Simulation summary

Task: estimate the MACE-MPA-0 (machine-learned potential) result for V_Hf^{0} (site 1 of 2) in Hf3Zr2N5 (No. 166) (relative to the pure elements, supercell of 40 atoms).
Answer: formation energy 3.00 eV

Task: estimate the r2SCAN result for a neutral O vacancy in CuO (P42/mmc) (32-atom cell, O-rich).
Answer: formation energy 2.22 eV

Task: estimate the LDA result for a neutral Hf vacancy (site 1 of 3) in Hf3TiN4 (Pmm2) (32-atom cell, from the pure elements) (remark: doubtful: it includes the strain energy of another functional's geometry).
Answer: formation energy 5.02 eV

Task: estimate the MACE-MPA-0 (machine-learned potential) result for a neutral P-on-As antisite (site 1 of 2) in Ga2PAs (R3m) (32-atom cell, from the pure elements).
Answer: formation energy -0.19 eV

Q: What does LDA give for Al_Sc^{0} (site 2 of 2) in Sc3AlN4 (No. 47) (+0.75% equibiaxial strain in (100) ∥ cubic {110}, supercell size: 32 atoms, pure elemental reservoirs) (remark: doubtful: it includes the strain energy of another functional's geometry)?
A: The formation energy is 2.38 eV.

Q: What does PBE give for Sn_Pd^{0} in L12 Pd3Sn (Pd-rich environment, 32 atoms per supercell)?
A: The formation energy is 2.86 eV.

Q: What does PET-OMat-S (machine-learned potential) give for V_In^{0} (next to 4 P) in In2AlP2Sb (No. 44) (relative to the pure elements, supercell of 30 atoms)?
A: The formation energy is 3.32 eV.

Q: What does PBEsol give for H_i^{0} in diamond-cubic Ge (No. 227) (relative to the pure elements, supercell of 32 atoms)?
A: The formation energy is 1.50 eV.